formula & space group & case & functional & remark & result & measured \\
\hline
ordered W$_{0.5}$Mo$_{0.5}$S$_2$ & P$\bar{6}$m2 & -3% isotropic strain within the (0001) plane & PBE+D3(BJ) & - & calculated smallest direct gap 1.928 eV & unstrained W0.5Mo0.5S2 (alloy, P63/mmc): smallest direct gap 1.86 eV (300 K, A exciton transition energy, exciton binding not added) \\
pyrite-type SnO2 & Pa-3 & - & DFT-HSE06 & - & calculated smallest direct gap 2.065 eV & SnO2 (rutile, P42/mnm): band gap 3.5 eV \\
Au-Cu compound Au$_7$Cu$_3$ & C2 & -3% isotropic strain within the (100) plane & DFT-PBE & doubtful & energy relative to the unstrained cell 8.669 meV/atom & - \\
ordered Si$_{0.5}$Ge$_{0.5}$ & P6$_3$/mmc & - & LDA (VWN) & - & density of states within about 0.2 eV of the Fermi level 0.351 states/eV per atom; mean Fermi velocity 11.69 10⁵ m/s & - \\
FeCo2Ni & P4/mmm & - & MACE-MPA-0 (machine-learned potential) & - & lowest optical phonon at the zone centre (negative if imaginary) 153.4 cm⁻¹ & - \\
W$_2$MoVS$_8$ (tungsten molybdenum vanadium sulfide) & Pmm2 & - & PBE+D3(BJ) & - & lattice constant a 3.150 Å; lattice constant b 11.91 Å; lattice constant c 5.461 Å; density 6.248 g/cm³; mean distance to the nearest neighbour 2.378 Å; shortest distance from W to its first shell of neighbours 2.382 Å & - \\
Fe-Co-Pd-Ni compound FeCoPdNi & Pmmm & - & DFT-PBE & - & volume 12.4 Å³ per atom & - \\
MoNb$_5$C$_3$B$_3$ & P3m1 & external pressure of 7.5 GPa & DFT-r2SCAN & - & volume 11.3 Å³ per atom & - \\
epsilon-Cu3Sn & Pmmn & +3.6% biaxial strain in the (001) plane, other dimensions held & DFT-PBEsol & - & density of states within about 0.2 eV of the Fermi level 0.271 states/eV per atom; mean in-plane stress, positive in tension 8.526 GPa & - \\
MnZnO2 & P3m1 & -3% biaxial strain in the (0001) plane & DFT-PBE & - & density of states within about 0.2 eV of the Fermi level 0.073 states/eV per atom; spin polarisation near the Fermi level 75.31 %; largest spin moment on one atom 4.494 μB & - \\
NbV$_2$MoS$_6$ (niobium vanadium molybdenum sulfide) & R3 & +1.5% isotropic strain within the (0001) plane & MACE-MPA-0 (machine-learned potential) & - & energy relative to the unstrained cell 1.927 meV/atom; mean in-plane stress, positive in tension 1.162 GPa & - \\
Ru-Co-Ag compound RuCoAg$_2$ & Fm$\bar{3}$m & - & DFT-PBE & - & density 10.10 g/cm³; mean distance to the nearest neighbour 2.717 Å; lattice constant a 6.274 Å; mean distance from the Ag site to its 8 nearest neighbours 2.717 Å & - \\